the reaction CH3CH2C(O)CHCHCHCH* + O* → CH3CHC(O)CHCHCHCH* + OH* on Ir(111) was studied in rev-vdW-DF2 (remark: not checked against measurements), where its reaction energy (each species adsorbed separately) equals -0.17 eV.
An H atom (neighbours Zn at 1.57 Å (which has 3 O); nearest O at 2.65 and 2.70 Å) with the most spin in its sphere at interstitial H (charge 0; as H on metal; nearest metals Zn at 1.6 Å, Ga at 3.5 Å, Ga at 4.1 Å, Ga at 4.2 Å and In at 4.4 Å) in InGaZnO4 in a low-density amorphous state at 4.75 g/cm³ was studied in HSE06 on r2SCAN geometries (remark: a learned potential made the glass; this form is never the stable one in HSE06), where its isotropic ¹H hyperfine coupling equals 794 MHz, its principal ¹H hyperfine value (smallest in size) equals 791 MHz, its principal ¹H hyperfine value (middle in size) equals 793 MHz and its principal ¹H hyperfine value (largest in size) equals 797 MHz.
the gas-phase ligand exchange MoF5 + Si2H6 → MoHF4 + SiH3SiH2F was studied in ωB97M-V//ωB97X-D3(BJ) (ωB97X-V for some structures) (remark: not checked against measurements), where its activation enthalpy at 298 K (from separated reactants, doublet path) equals 40.0 kJ/mol.
Within PBEsol + Landauer transport, Si at the Σ9 (221)[1-10] symmetric tilt grain boundary in fcc Rh (substituting for Rh, 2.31 solute atoms per nm²) (remark: the same calculation in r2SCAN missed its lab check on pure metals' clean boundaries; may not be converged) is found to have a specific resistance added to the clean boundary's of 0.072 fΩ m², a specific resistance of 0.479 fΩ m², a mean electron reflection probability of 51.8 % and a Landauer conductance per area of 1.082 ×10¹⁵ S/m².
the bcc Mo(110) / B32 LiAl(110) junction (from bottom to top, 4:1 cell coincidence, strain no more than 0.3%, close-packed rows aligned) was studied in RPBE (remark: the same calculation in r2SCAN missed its lab check; an idealized interface), where its work of adhesion (between the lower Mo and the upper LiAl) equals 2.83 J/m².
the gas-phase dissociative electron attachment e⁻ + ZnMe(hmds) → ZnMe⁻ + hmds (hmds: bis(trimethylsilyl)amido) was studied in r2SCAN-D4//ωB97X-D3(BJ) (remark: not checked against measurements), where its thermochemical threshold energy at 0 K equals 3.14 eV.
Within r2SCAN+rVV10, SiH2(NMe2)2 adsorbed on hydroxylated anatase TiO2(001), with 4.7 terminal OH per nm² (coverage 0.78 per nm², intact) (remark: not checked against measurements; the real surface's reconstruction is left out) is found to have an adsorption energy (negative if bound) of -1.50 eV.
one Mo atom on free-standing monolayer 1H-MoSe2 with one Mo vacancy was studied in rev-vdW-DF2 on r2SCAN+rVV10 geometries (remark: not checked against measurements; a trap on the path costs more to leave; leaving the opening costs more), where its barrier to pass through the sheet from where it lands equals 0.05 eV.
Within binary-encounter-Bethe (BEB) theory on Hartree-Fock orbitals with an ωB97M-V threshold, gaseous SiCpH3 (name: (cyclopentadienyl)silane) (remark: not checked against measurements) is found to have a total electron-impact ionization cross section at 10 eV of 0.326 Å², a total electron-impact ionization cross section at 12 eV of 0.955 Å², a total electron-impact ionization cross section at 15 eV of 2.44 Å², a total electron-impact ionization cross section at 20 eV of 5.69 Å², a total electron-impact ionization cross section at 30 eV of 10.6 Å² and a total electron-impact ionization cross section at 50 eV of 14.4 Å².
Within r2SCAN+rVV10, wurtzite-structure AlN with 27.1% of its cation sites occupied by Sc (zero external stress, single Al35Sc13N48 SQS cell, concerted ferroelectric switching via layered hexagonal geometry) is found to have a volume per cation site (at the transition state) of 21.54 Å³, a c/a ratio (at the transition state) of 1.295 and a computed band gap (at the transition state) of 2.3 eV.
Within r2SCAN with spin–orbit coupling + Boltzmann transport with a constant mean free path, LiPtGa2 [Fm-3m] (r2SCAN structure) (remark: the same calculation in r2SCAN missed its lab check) is found to have an ordinary weak-field Hall coefficient at 295 K (negative if electron-like) of 2.41 ×10⁻¹⁰ m³/C.
Within DFT-HSE06, interstitial K in α-SnO [P4/nmm] (remark: a lower state may be missing; this method missed its lab check) is found to have a highest stable charge of 1 e and a lowest stable charge of 0.00 e.
Bis(cyclopentadienyl)dihydridomolybdenum adsorbed on a full inhibitor layer of (dimethylamino)trimethylsilane (bound by SiMe3(NMe2) → SiC5H14N* + ½ H2; 2.0 per nm²), less one molecule per cell, on clean Mo(110) surface (1.54 nm² supercell) was studied in transition-state theory on r2SCAN+rVV10 (remark: not checked against measurements; with estimated vibrations), where its Arrhenius activation energy of molecular desorption (250 °C) equals 2.84 eV, its log10 of the prefactor of molecular desorption in s⁻¹ (250 °C) equals 18.5, its log10 of the rate constant of molecular desorption in s⁻¹ (150 °C) equals -15.4, its log10 of the rate constant of molecular desorption in s⁻¹ (250 °C) equals -8.9 and its log10 of the rate constant of molecular desorption in s⁻¹ (350 °C) equals -4.5.
Within PBEsol ΔSCF on r2SCAN+rVV10 geometries, a Cl atom (in a molecule with no bond to the surface; bonded to Si; one of 6 alike) of intact adsorbed Si2Cl6 on am-SiO2 with a surface OH concentration of 4.1 per nm² (at a coverage of 0.69/nm²) (remark: not checked against measurements; one small patch, and a learned potential made the glass; the surface is metastable, as it has a lower form) is found to have a core-level Cl 2p3/2 binding-energy shift (relative to Cl bonded to Si in gaseous Si2Cl6) of -0.65 eV.
an O vacancy with added 2 F near the interface of amorphous Al2O3 on amorphous SiO2 (1.2 Å into the amorphous Al2O3 from interface 1) was studied in DFT-HSE06 (remark: one site in one model; shallow levels aren't counted; includes a wider rearrangement of the stack), where its stable charge across the gap of amorphous Al2O3 equals 0.00 e.
An inhibitor layer of thiophene (bound by thiophene → C4H4S*) on bare W(110) (1.48 nm² cell) was studied in r2SCAN+rVV10 (remark: this method missed its lab check on layers' densities and losses), where its reaction energy per added molecule (from 0 to 0.7 per nm²) equals -4.52 eV, its reaction energy per added molecule (from 0.7 to 1.3 per nm²) equals -4.60 eV, its reaction energy per added molecule (from 1.3 to 2 per nm²) equals -4.63 eV, its reaction energy per added molecule (from 2 to 2.7 per nm²) equals -3.44 eV and its reaction energy per added molecule (from 2.7 to 3.4 per nm²) equals -0.51 eV.